First-principles data

Crystal & System & Method & q$_{Bader}$(Ge) for one atom 4.0 Å from the defect center [e] & Mean QTAIM charge q(Ge) of 2 atoms 4.1 Å from the centre of the defect [e] & q$_{Bader}$(Ge) for one atom 4.4 Å from the defect center [e] \\
\hline
rutile GeO$_{2}$ & antimony atom occupying a germanium lattice site complexed with a vacancy on the germanium sublattice, charge state -3 & r2SCAN & 2.58 & 2.57 & 2.57 \\